DFT results

Calculations on a neutral Ba vacancy in Ba2Pt6BSb (R-3m) (30-atom cell) with rev-vdW-DF2 yield an electronic density of states near the Fermi level (within about 0.4 eV) of 0.455 states/eV per atom.

With r2SCAN, we obtain for In₂AuPt₁₁Sc₂ (I4/mmm) an enthalpy of formation of -0.76 eV per atom.

With HISS, we obtain for a TlBaSb(101̄0) slab (P6₃mc) (film thickness 12.6 Å) an ionisation energy of 3.45 eV.

With HSE06, we obtain for a neutral selenium vacancy defect (v_Se) (next to 1 Ca and 5 La) in La₃CaSe₄ (Cmmm) (calculated in a cell of 32 atoms) an electronic density of states near the Fermi level (within about 0.4 eV) of 0.408 states/eV per atom.

With PBEsol, we obtain for Ga₂CuAuO₄ (P6̄m2) a Hill-averaged shear modulus GH of 60.45 GPa, a Hill-averaged Young's modulus of 162.3 GPa, a C11 of 250.4 GPa, a C12 of 95.54 GPa and a C13 of 111.5 GPa.

With HSE06, we obtain for a TiSc₂As₃(110) slab (I4/mmm) (film thickness 5.3 Å) (remark: doubtful) a work function of 3.88 eV.

Calculations on a neutral silicon vacancy defect (v_Si) in a sheet of SiS (48-atom host supercell, Si-rich regime) with LDA (remark: doubtful: it includes the strain energy of another functional's geometry) yield an E_form of 1.27 eV.

With PET-MAD-S 1.6 (machine-learned potential), we obtain for In₃Y₄Mg (I4/mmm) a V/N of 26.6 Å^3/atom.

Calculations on a CoGdSi₃(100) slab (I4mm) (film thickness 8.1 Å) with HSE06 yield a magnetic moment of 1.50 μB/atom.

Calculations on a neutral Pt-on-Ge antisite (7-fold site) in Y2PtAl6Ge4 (R-3m) (52-atom cell) with SOGGA11 yield an electronic density of states near the Fermi level (within about 0.4 eV) of 0.249 states/eV per atom.

With BEEF-vdW, we obtain for a 2D sheet of PtHfSe₂Te₂ (Cm) (1-layer) a theoretical band gap Eg of 0.23 eV.

Calculations on a cementite-type Cr₃C(001) slab (film thickness 11.2 Å) with HSE06 yield a theoretical band gap Eg of 0.00 eV.